First-principles data

formula  space group  method  magnetic moment per atom [μB/atom]
CsBaF3  Cmcm  DFT (r2SCAN)  0.00